{"compound": "ZnRh2O5", "space_group": "Pmn2_1", "method": "r2SCAN meta-GGA", "remark": "the magnetic order is undecided", "maximum magnetic moment on an individual atom [μ_B]": 0.43, "saturation magnetic polarisation Js [T]": 0.05, "absolute value of the spin polarization at EF [%]": 4, "ferromagnetic stabilization energy relative to the lowest competing magnetic order [meV per magnetic atom]": -1}